Compound  Space group  Method  Result
PtSeTe  C2/m, no. 12  HSE  density of states within about 0.4 eV of the Fermi energy 0.256 states/eV per atom
KSrNb2O6  Cmmm, no. 65  r²SCAN  a-axis lattice constant 8.033 Å; unit cell dimension b 8.037 Å; c lattice constant 4.012 Å